Computed values

- Ca2Cu3Zn14 (R-3m, no. 166), (0001) slab: r²SCAN specific surface energy 1.1 J/m^2
- Ru3Ge4Sb3 (Im-3m, no. 229), (110) slab: r²SCAN specific surface energy 1.1 J/m^2
- strontianite (SrCO3), (210) slab: r²SCAN specific surface energy 0.6 J/m^2
- SrAcGaTiO6 (F-43m, no. 216), (110) slab: r²SCAN specific surface energy 1.4 J/m^2
- MgIn4Se7 (C2), (101) surface: r²SCAN specific surface energy 0.4 J/m^2
- AgGe2P3 (Imm2, no. 44), (100) slab: r2SCAN+rVV10 specific surface energy 0.8 J/m^2
- ordered Ga0.5Al0.5F3 (R-3, no. 148), (11-20) slab: r²SCAN specific surface energy 1.0 J/m^2
- Be7SiN6 (C222, no. 21), (511) slab: r²SCAN (remark: may be polar) specific surface energy 1.9 J/m^2